Crystal & Symmetry & Case & Theory & Result \\
\hline
Ga$_5$Al$_3$Ca$_2$ & #21 & - & LDA & density of states N(E) averaged over approximately E$_F$ ± 0.2 eV 0.257 states/eV per atom \\
HfSrO$_3$ & #186 & under 15 GPa pressure & vdW-DF2 & atomic volume 14.3 Å³ per atom \\